Simulation summary

| Crystal | Symmetry | Case | Functional | Largest principal refractive index at 450 nm |
|---|---|---|---|---|
| orthorhombic yttrium indate | Ibca | - | r2SCAN with the gap of HSE06, with independent particles | 2.02 |
| α-PbO2-type tin(IV) oxide | Pbcn | - | r2SCAN with the gap of HSE06, with independent particles | 2.05 |
| MgAl2GeN4 | Pmn21 | - | r2SCAN with the gap of HSE06, with independent particles | 2.13 |
| trigonal strontium zinc tantalate | P-3m1 | - | r2SCAN with the gap of HSE06, with independent particles | 2.07 |
| trigonal Sr₅Nb₄O₁₅ | P-3m1 | gap: own, wavelength: 450, height: 90 | r2SCAN with the gap of HSE06, with independent particles | 2.22 |